Computed values

DFT-HSE06 predicts that the Mg_Al–C_Al pair in sapphire (Al2O3) (charge -1, spin 1/2, about C1 symmetry) has a N↑ − N↓ summed over all Al atoms of 0.04 electrons, a N↑ − N↓ summed over all C atoms of 0.71 electrons, a N↑ − N↓ summed over all Mg atoms of 0.00 electrons and a N↑ − N↓ summed over all O atoms of 0.24 electrons.